r2SCAN meta-GGA gives a B1 potassium chloride(110) slab (11.0 Å thick film) a specific surface energy of 0.30 J/m². When KCl (Fm-3m) is measured, the surface energy is 0.11 J/m² (298 K).
CHGNet 0.3.0 (machine-learned potential) gives a monoclinic MnFe₆(100) slab (C2/m) (10.1 Å thick film) a specific surface energy of 1.61 J/m².
DFT (PBE) gives a trigonal InGaAlAs₃(112̄0) slab (P3m1) (4.2 Å thick film) a specific surface energy of 0.42 J/m².
r2SCAN meta-GGA predicts that a dhcp aluminum(0001) slab (P6₃/mmc) (16.2 Å thick film) has a specific surface energy of 0.95 J/m². In the lab, Al (Fm-3m) shows a mean surface energy of 1.08 J/m² (at the melting point).
PET-OMat-S (machine-learned potential) predicts that a monoclinic Co₂GeSi(100) slab (P2₁) (4.5 Å thick film) has a specific surface energy of 1.41 J/m².
DFT (PBEsol) gives a tetragonal CeCu₂SiGe(100) slab (I4mm) (4.1 Å thick film) a specific surface energy of 1.66 J/m².
optB88-vdW gives a tetragonal IrCoCdSi(110) slab (P4mm) (6.0 Å thick film) (remark: doubtful: it includes the strain energy of another functional's geometry) a specific surface energy of 1.76 J/m².
SevenNet-0 (machine-learned potential) gives a zincblende boron phosphide(110) slab (F4̄3m) (14.4 Å thick film) a specific surface energy of 1.26 J/m².
DFT (PBEsol) predicts that the (010) surface of orthorhombic lithium metatitanate (Li₂TiO₃) (Immm) (3.9 Å thick film) has a specific surface energy of 0.56 J/m².
PET-OMat-S (machine-learned potential) predicts that an orthorhombic TiTa(010) slab (Cmmm) (6.9 Å thick film) has a specific surface energy of 1.84 J/m².
DFT (PBEsol) gives a hexagonal LaYAl₆(112̄0) slab (P6̄m2) (6.4 Å thick film) a specific surface energy of 1.34 J/m².
PET-OMat-S (machine-learned potential) gives a trigonal GeSi₄C(112̄0) slab (P3m1) (3.6 Å thick film) a specific surface energy of 0.64 J/m².
PET-OMat-S (machine-learned potential) predicts that an orthorhombic TiVO₄(010) slab (Cmmm) (9.8 Å thick film) has a specific surface energy of 0.58 J/m².
DFT-LDA predicts that the (100) surface of orthorhombic titanium monosilicide (TiSi) (Cmmm) (10.8 Å thick film) (remark: doubtful: it includes the strain energy of another functional's geometry) has a specific surface energy of 1.91 J/m².
r2SCAN meta-GGA gives a tetragonal In₅P₄As(100) slab (I4̄m2) (6.4 Å thick film) (remark: doubtful: it includes the strain energy of another functional's geometry) a specific surface energy of 0.73 J/m².
DFT-LDA gives a tetragonal PtNi₃Al₄(110) slab (P4/mmm) (4.1 Å thick film) (remark: doubtful: it includes the strain energy of another functional's geometry) a specific surface energy of 2.03 J/m².
DFT (PBEsol) predicts that a tetragonal Y₂Si₃N₄O₃(100) slab (P4̄2₁m) (3.8 Å thick film) has a specific surface energy of 1.82 J/m².
DFT (PBE) gives the (100) surface of Ni2MnGa (I4/mmm) (7.6 Å film) a specific surface energy of 1.79 J/m².
PET-OMat-S+D3(BJ) (machine-learned potential) predicts that a xenotime-type lutetium phosphate(110) slab (7.2 Å thick film) has a specific surface energy of 1.23 J/m².
MACE-MPA-0 (machine-learned potential) predicts that the (11-20) surface of PtCu2 (P-3m1) (5.4 Å film) has a specific surface energy of 1.69 J/m².
r2SCAN meta-GGA predicts that a tetragonal KLaTiO₄(100) slab (P4/nmm) (5.7 Å thick film) has a specific surface energy of 1.02 J/m².
PET-OMat-S (machine-learned potential) gives a monoclinic IrCoGeSi(001) slab (P2₁) (14.1 Å thick film) a specific surface energy of 1.63 J/m².
optB88-vdW predicts that an orthorhombic Ti₃CN₂(010) slab (Immm) (6.3 Å thick film) (remark: doubtful: it includes the strain energy of another functional's geometry) has a specific surface energy of 1.64 J/m².
PET-OMat-S (machine-learned potential) predicts that a B1 yttrium nitride(001) slab (9.7 Å thick film) has a specific surface energy of 1.01 J/m².